compound  space group  system  functional  remark  result
H-terminated Si(001)-(2×1) under +1.5% biaxial strain  -  reaction H* + H* → H2(g) (recombinative desorption; both atoms leave one Si atom) with both atoms from the first of two neighbouring top atoms that aren't dimerised (SiH-H and SiH-H), 2.44 nm² cell  r2SCAN+rVV10  this method missed its lab check on barriers  activation energy E$_a$ 1.97 eV; E$_a$,rev (from adsorbed products) 0.05 eV
O vacancy holding two H in amorphous In-Ga-Zn oxide (In:Ga:Zn = 1:1:4)  -  -  HISS  a learned potential made the glass; not checked against measurements  site-to-site spread (one standard deviation) of the lowest elementary-hop barrier from two metal-coordinated H to one metal-coordinated H plus a hydroxyl in the 0 charge state 0.28 eV; SD over sites of the lowest one-hop barrier, H moving among the metal atoms, q = 0 0.51 eV
molybdenum  Im-3m, No. 229  freestanding 2.9 nm thick membrane with (110) surface orientation, made, 13 atomic layers, with 7.1 H atoms/nm² adsorbed in an ordered layer on the top face, 300 K, current along [001]  DFT-r2SCAN  not checked against measurements  ballistic-limit G/W 41.5 G₀/nm; ballistic electrical conductance divided by cross-section area 1.11 ×10¹⁵ S/m²; ballistic conductance per area normalized to the bulk value 0.900; σ/σ$_{bulk}$ (same constant τ) 0.748; ballistic conductance relative to the clean film along the same crystal direction 0.870
the gas-phase reaction BCl2(hfac) → BCl2 + hfac  -  hfac: hexafluoroacetylacetonato  a collision-limit estimate on CCSD(T)//PBE0-D3(BJ)  not checked against measurements  upper-limit estimate of log10(k$_∞$ / s⁻¹) at T = 200 °C -37.3; upper-limit estimate of log10(k$_∞$ / s⁻¹) at T = 300 °C -27.0; upper-limit estimate of log10(k$_∞$ / s⁻¹) at T = 400 °C -19.9
zincblende gallium arsenide  -  -  DFT-HSE06  -  direction-independent on-site spring constant k of gallium 10.0 eV/Å²
monoclinic gallium oxide  -  C$_\text{O}$-F$_\text{O}$ associate, charge 0, spin 1/2, on the O site with 3 Ga at a mean 1.91 Å and the O site with 3 Ga at a mean 1.87 Å, about C1 symmetry, nucleus: Ga with 1 C at 1.88 Å and 3 O at 1.92 to 1.99 Å, 1.88 Å from the atom with the most spin  r2SCAN on HSE06 geometries  this charge is never the stable one; the isotropic part lacks core polarization; in a test radical the isotropic part was over 25% off the all-electron value  ⁶⁹Ga isotropic hyperfine coupling -262 MHz; ⁶⁹Ga anisotropic hyperfine parameter b (A∥ = a + 2b) 7.62 MHz
fluorosilicate glass (SiOF) with 7% F (modelled as Si36F8O68)  -  reaction Si-F + H2 → Si-H + HF of one molecule with one Si-F bond, at one 1.59 Å bond picked as typical, with the attacked Si bonded to 1 F and 3 O, and the leaving F to 1 Si  r2SCAN+rVV10  this method missed its lab check on reaction energies; the glass is a bond-switching model  ΔG$_{rxn}$ (25 °C, gas-phase byproduct, each gas at 1 bar) 1.54 eV; ΔG$_{rxn}$ (400 °C, gas-phase byproduct, each gas at 1 bar) 1.46 eV; ΔG$_{rxn}$ (900 °C, gas-phase byproduct, each gas at 1 bar) 1.38 eV
reaction tmm* → CH2C(CH)CH2* + H* on Si-terminated tetragonal MoSi2(112)  -  tmm: trimethylenemethane  optB88-vdW//rev-vdW-DF2  not checked against measurements  reaction energy E$_{rxn}$, non-interacting separate adsorbates 0.15 eV